HISS predicts that O-site N near the a-Al2O3/a-InGa3Zn2O8 interface (at a depth of 1.2 Å in amorphous Al2O3 from interface 1, with 2 Al and 1 Ga nearest neighbors) (remark: one site in one model; a metastable level in HSE06; includes a wider rearrangement of the stack; not converged with the cell's size; the same calculation in HSE06 missed its lab check) has a transition level above valence band of amorphous InGa3Zn2O8 (+3/+2) of 1.75 eV.

TASK predicts that Hf-site Zn near the a-HfO2/a-InGa3Zn2O8 interface (layer: amorphous HfO2, distance from interface 2: 5.6 Å, bonded atoms: 7 O) (remark: one site in one model; a metastable level in HSE06; the glass itself may hold the carrier; involves a charge at which the stack's own anions bond to each other; not converged with the cell's size; the same calculation in HSE06 missed its lab check) has a transition level above valence band of amorphous InGa3Zn2O8 (+2/+1) of 0.09 eV.